Computed values

Crystal & Symmetry & experiment & Functional & Superconducting T_c within the isotropic approximation to Eliashberg theory [K] \\
\hline
AgAu2 & I4/mmm & - & isotropic Eliashberg theory in PBEsol & 0.0 \\
Os2TiAl & Fm-3m & - & isotropic Eliashberg theory in PBEsol & 0.0 \\
BaC & C2/m & - & isotropic Eliashberg theory in PBEsol & 0.0 \\
Y4Sn3Si & Amm2 & - & isotropic Eliashberg theory in PBEsol & 0.0 \\
CaY2SbPo2 & P-3m1 & - & isotropic Eliashberg theory in PBEsol & 0.0 \\
TbSc4S5 & I4/m & - & isotropic Eliashberg theory in PBEsol & 6.5 \\
δ-AuSn & - & superconducting temperature = 1.25 K (B8_1) & isotropic Eliashberg theory in PBEsol & 0.4 \\
LuRu2Si2 & I4/mmm & - & isotropic Eliashberg theory in PBEsol & 0.0 \\
LiPd2H2 & I4/mmm & - & isotropic Eliashberg theory in PBEsol & 0.2 \\
Li3Sc3Ge2As & P-62m & - & isotropic Eliashberg theory in PBEsol & 5.3 \\
tetragonal yttrium disilicide & - & - & isotropic Eliashberg theory in PBEsol & 4.8 \\
germanium triphosphide & R-3m & - & isotropic Eliashberg theory in PBEsol & 0.3 \\
PdPt4Cd4 & I4/mmm & - & isotropic Eliashberg theory in PBEsol & 0.0 \\
Ca2Ge2Bi & P4/mbm & - & isotropic Eliashberg theory in PBEsol & 0.0 \\
Ac2Cu2I & P-6m2 & - & isotropic Eliashberg theory in PBEsol & 0.1 \\
InPb & R-3m & InPb (phase not stated): superconducting temperature = 6.65 K & isotropic Eliashberg theory in r2SCAN & 6.1 \\
Pd2AgH2 & I4/mmm & - & isotropic Eliashberg theory in r2SCAN & 32.3 \\
Pd2AlSi & Fm-3m & - & isotropic Eliashberg theory in PBEsol & 3.2 \\
NbRu2Be & Fm-3m & - & isotropic Eliashberg theory in PBEsol & 0.3 \\
A15 niobium-three-tin & - & superconducting temperature = 18 K (A15, approximate) & isotropic Eliashberg theory in PBEsol & 33.7 \\
Cs3Ga8Sn & I-4m2 & - & isotropic Eliashberg theory in PBEsol & 3.7 \\
La2NiPd5 & P4/mmm & - & isotropic Eliashberg theory in PBEsol & 0.0 \\
Hf4PdAg & P4/mmm & - & isotropic Eliashberg theory in PBEsol & 0.2 \\
palladium monohydride & P3m1 & PdH (NaCl type, Fm-3m): superconducting temperature = 9 K (approximate value) & isotropic Eliashberg theory in PBEsol & 1.8 \\